Simulation summary

- AgRhS2 in R3m: r²SCAN with spin-orbit coupling valence-band-edge spin splitting calculated with r²SCAN 6 meV, spin splitting at the bottom of the conduction band with the r2SCAN meta-GGA 13 meV, valley splitting at the valence band maximum (r2SCAN) 6 meV
- ZnSb2 in P43212: r²SCAN with spin-orbit coupling valence-band-edge spin splitting calculated with r²SCAN 15 meV, r2SCAN-calculated Rashba SOC parameter α of the VB edge 0.58 eV Å, uniaxial share of the spin texture around the valence band maximum, calculated with r2SCAN 94 %, r²SCAN-calculated overall uniaxial share of spin polarisation at the valence band edge 93 %, spin splitting at the bottom of the conduction band with the r2SCAN meta-GGA 75 meV
- Sr$_2$PbO$_3$ in C2: r²SCAN with spin-orbit coupling valence-band-edge spin splitting calculated with r²SCAN 3 meV, r2SCAN-calculated Rashba SOC parameter α of the VB edge 0.19 eV Å, uniaxial share of the spin texture around the valence band maximum, calculated with r2SCAN 97 %, r²SCAN-calculated overall uniaxial share of spin polarisation at the valence band edge 97 %, spin splitting at the bottom of the conduction band with the r2SCAN meta-GGA 24 meV
- CuI in P4/nmm: r²SCAN with spin-orbit coupling valence-band-edge spin splitting calculated with r²SCAN 0.000 meV, r2SCAN-calculated Rashba SOC parameter α of the VB edge 0.00 eV Å, spin splitting at the bottom of the conduction band with the r2SCAN meta-GGA 0.000 meV, α$_R$ (CBM, r2SCAN) 0.00 eV Å, valley splitting at the valence band maximum (r2SCAN) 0.000 meV
- Li2BiO2(OH) in P21/m: r²SCAN with spin-orbit coupling valence-band-edge spin splitting calculated with r²SCAN 0.000 meV, r2SCAN-calculated Rashba SOC parameter α of the VB edge 0.00 eV Å, spin splitting at the bottom of the conduction band with the r2SCAN meta-GGA 0.000 meV, α$_R$ (CBM, r2SCAN) 0.00 eV Å, valley splitting at the valence band maximum (r2SCAN) 0.000 meV
- BiCdO2Cl in P21/m: r²SCAN with spin-orbit coupling valence-band-edge spin splitting calculated with r²SCAN 0.000 meV, r2SCAN-calculated Rashba SOC parameter α of the VB edge 0.00 eV Å, spin splitting at the bottom of the conduction band with the r2SCAN meta-GGA 0.000 meV, α$_R$ (CBM, r2SCAN) 0.00 eV Å, valley splitting at the valence band maximum (r2SCAN) 0.000 meV
- Ra$_3$SnS$_4$ in R3m: r²SCAN with spin-orbit coupling valence-band-edge spin splitting calculated with r²SCAN 12 meV, r2SCAN-calculated Rashba SOC parameter α of the VB edge 0.28 eV Å, uniaxial share of the spin texture around the valence band maximum, calculated with r2SCAN 50 %, r²SCAN-calculated overall uniaxial share of spin polarisation at the valence band edge 50 %, spin splitting at the bottom of the conduction band with the r2SCAN meta-GGA 7 meV
- AgNO$_3$·H$_2$O in C2: r²SCAN with spin-orbit coupling valence-band-edge spin splitting calculated with r²SCAN 17 meV, r2SCAN-calculated Rashba SOC parameter α of the VB edge 0.18 eV Å, uniaxial share of the spin texture around the valence band maximum, calculated with r2SCAN 99 %, r²SCAN-calculated overall uniaxial share of spin polarisation at the valence band edge 76 %, spin splitting at the bottom of the conduction band with the r2SCAN meta-GGA 0.000 meV